Zn2SnO4 (zinc orthostannate) in P4122, point defect Au_i, at the chemical-potential limit giving the lowest formation energy, Δμ(Au) = 0 eV (elemental reference)
functional: r2SCAN with HSE06 band edges
remark: a lower state may be missing; the guest may have taken a host atom's site; an unsure finite-size correction; not checked against measurements
defect formation energy ΔH_D,q (q = +5, E_F = E_V): -1.71 eV
defect formation energy ΔH_D,q (q = +4, E_F = E_V): -1.44 eV
defect formation energy ΔH_D,q (q = +3, E_F = E_V): -0.55 eV